First-principles data

* orthorhombic yttrium indate, under an applied pressure of 4.5 GPa: r²SCAN longest center-to-vertex distance in the In coordination polyhedron 2.181 Å, volumetric change -2.624 %
* monoclinic Ga2InAl2As5 [Cm], (010)-plane biaxial strain: +1.2%: HSE06 longest center-to-vertex distance in the In coordination polyhedron 2.651 Å, lattice strain perpendicular to the (010) planes -0.650 %
* orthorhombic In2AlPd9 [Immm], (001)-plane biaxial strain: +2.4%: r²SCAN longest center-to-vertex distance in the In coordination polyhedron 2.900 Å, lattice strain perpendicular to the (001) planes -3.271 %
* triclinic In9Al3Ru4 [P1], (001)-plane biaxial strain: +1.2%: r²SCAN longest center-to-vertex distance in the In coordination polyhedron 3.335 Å, lattice strain perpendicular to the (001) planes -0.900 %
* orthorhombic GaIn5P4Sb2 [C222]: HSE06 longest center-to-vertex distance in the In coordination polyhedron 2.770 Å
* brownmillerite In2Sr2O5, (100)-plane biaxial strain: -1.2%: r²SCAN longest center-to-vertex distance in the In coordination polyhedron 2.276 Å, lattice strain perpendicular to the (100) planes 1.280 %
* monoclinic AlInSc2N4 [Pm], (010)-plane biaxial strain: +0.5%: r²SCAN longest center-to-vertex distance in the In coordination polyhedron 2.219 Å, lattice strain perpendicular to the (010) planes -0.473 %
* monoclinic GaIn3P3As [Cm], (001)-plane biaxial strain: -1.2%: HSE06 longest center-to-vertex distance in the In coordination polyhedron 2.604 Å, lattice strain perpendicular to the (001) planes 1.005 %
* Cu2In [Cmcm], at 2 GPa: r²SCAN longest center-to-vertex distance in the In coordination polyhedron 3.416 Å, volumetric change -2.077 %
* indium orthovanadate-V, (001)-plane biaxial strain: -3%: r²SCAN longest center-to-vertex distance in the In coordination polyhedron 2.226 Å, lattice strain perpendicular to the (001) planes 2.589 %
* monoclinic Al2GaInP4 [Cm], (001)-plane biaxial strain: -1.5%: r²SCAN longest center-to-vertex distance in the In coordination polyhedron 2.525 Å, lattice strain perpendicular to the (001) planes 1.214 %
* monoclinic ZrIn2F6 [C2/m], +2% uniaxial strain parallel to [100]: r²SCAN longest center-to-vertex distance in the In coordination polyhedron 2.582 Å, avg. transverse strain εT -0.414 %
* orthorhombic AlIn3P3Sb [Pmm2], (100)-plane biaxial strain: +3%: HSE06 longest center-to-vertex distance in the In coordination polyhedron 2.830 Å, lattice strain perpendicular to the (100) planes -1.718 %
* monoclinic In2Ir [C2/m], (001)-plane biaxial strain: +1.5%: r²SCAN longest center-to-vertex distance in the In coordination polyhedron 3.273 Å, lattice strain perpendicular to the (001) planes -1.692 %
* In4PAsSb2 [Pmm2]: r²SCAN longest center-to-vertex distance in the In coordination polyhedron 2.801 Å
* monoclinic Al4GaInN3P3 [Cm], +1.5% uniaxial strain parallel to [100]: r²SCAN longest center-to-vertex distance in the In coordination polyhedron 2.518 Å, avg. transverse strain εT -0.394 %
* monoclinic GaIn3Y4Se2 [Pm], +1.6% uniaxial strain parallel to [010]: r²SCAN longest center-to-vertex distance in the In coordination polyhedron 2.731 Å, avg. transverse strain εT -0.531 %
* monoclinic In4BAs2PSb2 [Cm], (001)-plane biaxial strain: -1.6%: r²SCAN longest center-to-vertex distance in the In coordination polyhedron 2.835 Å, lattice strain perpendicular to the (001) planes 1.237 %
* triclinic In2AgCuSe2Te2 [P1]: r²SCAN longest center-to-vertex distance in the In coordination polyhedron 2.821 Å
* orthorhombic In2Rh [Cmc21], -3% uniaxial strain parallel to [001]: r²SCAN longest center-to-vertex distance in the In coordination polyhedron 2.714 Å, avg. transverse strain εT 1.264 %
* monoclinic InAlCd4Sr2Si2 [C2], under an applied pressure of 1 GPa: r²SCAN longest center-to-vertex distance in the In coordination polyhedron 3.158 Å, volumetric change -1.808 %
* orthorhombic InB3Sb2As2 [Amm2], (001)-plane biaxial strain: -4.5%: r²SCAN longest center-to-vertex distance in the In coordination polyhedron 2.641 Å, lattice strain perpendicular to the (001) planes 3.094 %
* monoclinic AlGaIn2P4 [Cm], (100)-plane biaxial strain: -2.4%: r²SCAN longest center-to-vertex distance in the In coordination polyhedron 2.548 Å, lattice strain perpendicular to the (100) planes 1.302 %
* InAlGa2TeSe3 [Cm], +0.8% biaxial strain in the (100) plane: r2SCAN+D3(BJ) longest center-to-vertex distance in the In coordination polyhedron 2.766 Å, lattice strain perpendicular to the (100) planes -0.571 %